| Formula | Space group | Case | Functional | Remark | Result | observed |
|---|---|---|---|---|---|---|
| trigonal Ba3Sb2 | P-3m1 | - | DFT (PBEsol) | without LO-TO splitting | highest optical phonon frequency at Γ 112 cm^-1 | - |
| orthorhombic ZnK2Te2 | Ibam | - | DFT (r2SCAN) | - | cell volume per atom 35.7 Å3/atom | - |
| trigonal ordered Sn0.5Ge0.25Si0.25 | P3m1 | - | DFT (PBEsol) | - | θD from the mean sound velocity 251.4 K | - |
| orthorhombic CuNiRuTa | Pmmm | - | HISS | - | cell volume per atom 13.0 Å3/atom | - |
| tetragonal NbSiAs | P4/nmm | - | MS1 | - | average DOS within approximately ±0.2 eV of the Fermi level 0.190 states/eV per atom | - |
| tetragonal Al4NP2Sb | P-4m2 | - | hybrid DFT (HSE06) | - | calculated Eg^dir 0.796 eV; VRH shear modulus G 49.60 GPa; Hill-averaged Young's modulus 126.5 GPa; elastic tensor component C11 174.9 GPa; elastic tensor component C12 55.71 GPa; elastic tensor component C13 68.70 GPa | - |
| rhombohedral TaLaSr2O6 | R-3 | - | vdW-DF-C09 | - | me* 0.67 m₀ | - |
| Ta3C2 | R-3c | - | r²SCAN+SOC | - | formation energy per atom -0.70 eV per atom | - |
| trigonal ordered In0.5Ga0.25Al0.25P | P3m1 | 2 GPa | hybrid DFT (HSE06) | - | calculated band-gap energy 1.62 eV | In0.5Ga0.25Al0.25P (alloy, F-43m) at ambient pressure: band gap = 2.25 eV (disordered alloy, at direct-indirect crossover composition) |
| monoclinic Hg2CdS3 | Cc | - | PET-OMat-S (machine-learned potential) | - | VRH shear modulus G 17.14 GPa; Hill-averaged Young's modulus 46.15 GPa; VRH Poisson's ratio 0.346; aggregate compressional wave velocity VP 3.397 km/s; vt (polycrystal) 1.646 km/s; θD from the mean sound velocity 184.3 K | - |
| HfNi2Si2 | I4/mmm | - | PET-OMAD-S (machine-learned potential) | - | cell volume per atom 13.3 Å3/atom | - |
| hexagonal La2TeSeH2 | P-6m2 | - | hybrid DFT (HSE06) | - | cell volume per atom 21.2 Å3/atom | - |